Hf$_{2}$Ni$_{3}$Si$_{4}$ (110) (No. 64), 9.6 Å film by DFT-PBEsol -> work function φ 4.51 eV
WAsBr (No. 6), 2D sheet, 1 layer by rev-vdW-DF2 -> work function φ 4.51 eV
NiCuAl (Imm2), (010) surface, 9.8 Å film by DFT-PBE -> work function φ 4.38 eV
Sc2BiSbSe4Te2 (Cm), sheet, 2 layers by LAK (remark: doubtful) -> work function φ 2.93 eV
ordered Zr$_{0.5}$Ti$_{0.5}$NbN$_{2}$ (010) (No. 12), 7.8 Å film by rev-vdW-DF2 -> work function φ 3.72 eV
TiCu, (001) thin film, about 12 Å thick, with Ni for the outermost Ti by DFT-PBE -> work function φ 4.62 eV
BeFeNiSi, (110) thin film, about 8 Å thick, with Zn for the outermost Be by DFT-PBEsol -> work function φ 4.85 eV
half-Heusler LuPtBi (F-43m), (110) surface, 11.8 Å film by DFT-PBE -> work function φ 3.78 eV
TaWMo$_{2}$ (110) (No. 225), 4.5 Å film by optB88-vdW -> work function φ 4.66 eV
LaAl$_{4}$ (100) (No. 139), 8.7 Å film by WC -> work function φ 3.59 eV
EuGe2-type CaSi$_{2}$ (11$\bar{2}$0) (No. 164), 7.8 Å film by DFT (LDA) -> work function φ 4.08 eV
ordered FeS$_{0.5}$Te$_{0.375}$Se$_{0.125}$, 2D sheet by DFT-PBEsol (remark: doubtful) -> work function φ 4.85 eV
CrMoCN (P3m1), (11-20) surface, 7.0 Å film by DFT (LDA) (remark: doubtful) -> work function φ 4.59 eV
AuAg$_{2}$ (0001) (No. 164), 7.2 Å film by revPBE -> work function φ 4.39 eV
LaNi$_{2}$P$_{2}$ (100) (No. 139), 6.0 Å film by DFT (LDA) -> work function φ 4.02 eV
CuSnO$_{2}$ (No. 99), 2D sheet, 3 layers by DFT (LDA) (remark: doubtful) -> work function φ 5.51 eV
TaCu (11$\bar{2}$0) (No. 166), 9.7 Å film by DFT-PBE -> work function φ 3.74 eV
Ta$_{3}$MoS$_{8}$, 2D sheet by DFT (LDA) -> work function φ 6.19 eV
NaIn (001) (No. 227), 3.7 Å film by DFT-PBE -> work function φ 2.83 eV
Ni$_{2}$B (101) (No. 140), 8.0 Å film by DFT-PBE -> work function φ 4.85 eV
D022 NbAl3 (I4/mmm), (100) surface, 3.8 Å film by DFT-PBE -> work function φ 4.30 eV
Heusler TiFe$_{2}$Sn (110), 4.2 Å film by DFT (LDA) -> work function φ 4.31 eV
TiVSi$_{4}$ (010) (No. 38), 6.9 Å film by DFT-PBEsol -> work function φ 4.58 eV
ordered Hf$_{0.5}$Zr$_{0.5}$ (11$\bar{2}$0) (No. 187), 6.4 Å film by r2SCAN+rVV10 -> work function φ 3.13 eV
ZrLiSiAs (100) (No. 129), 7.3 Å film by DFT (LDA) -> work function φ 4.17 eV
hcp Ag (0001) (No. 194), 4.8 Å film by WC -> work function φ 4.72 eV [experiment: Ag (Fm-3m): work function = 4.64 eV]
ordered Zr$_{0.5}$Ti$_{0.5}$Si (010) (No. 31), 20.1 Å film by DFT-PBEsol -> work function φ 2.66 eV
BiSbTe$_{3}$, point defect V$_{Bi}^{0}$ in a sheet, 20-atom cell by DFT-PBEsol (remark: doubtful) -> work function φ 5.26 eV
rock-salt TiN (Fm-3m), (001) surface, 8.5 Å film by revPBE -> work function φ 2.62 eV [experiment: TiN (Fm-3m): work function = 3.74 eV]
NiAs-type PdSb (11$\bar{2}$0), 6.1 Å film by revPBE -> work function φ 4.31 eV
LuAuSn, (110) thin film, about 7 Å thick, with Li for the outermost Au by DFT (LDA) -> work function φ 3.23 eV
NiSi, (001) thin film, about 14 Å thick by PBE+rVV10L -> work function φ 4.50 eV